Simulation summary

We ran LDA on HfFe4Zr (F-43m) (remark: doubtful) and found that its volume is 13.0 Å³ per atom.
We ran PBEsol+DMFT on Ru6Cd5P (Immm) and found that its largest screened d-shell local moment in the paramagnetic phase is 0.456 μ_B, its largest instantaneous d-shell moment m_inst is 1.581 μ_B and its quasiparticle mass enhancement factor m*/m_b is 1.397.
When monoclinic titanium niobium silicide TiNbSi₄ (No. 12) ((001) biaxial strain, ε_∥ = +3%, ε_⊥ = 0) is calculated with r²SCAN, the mean density of states in a window of roughly ±0.4 eV centred on E_F is 0.419 states/eV per atom and the average in-plane stress (tensile positive) is 8.293 GPa.
When orthorhombic calcium silver tin sulfide CaAg₂SnS₄ (No. 23) is calculated with PET-OMAD-S (machine-learned potential) (remark: doubtful: it relaxed to a cell whose proportions differ from the given one's by over 8%), the volume is 22.4 Å³ per atom.
We ran PBEsol on Ca4N2ClI (R-3m) and found that its formation energy from the elements is -1.51 eV/atom.
When rhombohedral rubidium cerium sulfide RbCeS₂ (No. 166) is calculated with mTASK, the largest local magnetic moment (spin contribution) is 0.992 μ_B.
We ran MVS on orthorhombic Cs-Na-Bi compound CsNaBi₃ (No. 69) and found that its theoretical VBM–CBM gap is 0.00 eV.
When SrCa2N2 (P-3m1) is calculated with vdW-DF3-opt2, the volume is 18.3 Å³ per atom.